Formula	Space group	Functional	Formation energy [eV per atom]
half-Heusler MgPtSn	-	GGA-PBE	-0.67
LiGaGe2	C222_1	r²SCAN	-0.19